| Crystal | Space group | Case | Method | Formation energy [eV per atom] |
|---|---|---|---|---|
| perovskite CrInO3 | - | - | r2SCAN+U+rVV10 | -2.14 |
| SnThSe | P4/nmm | without spin polarization | r2SCAN+rVV10 | -1.43 |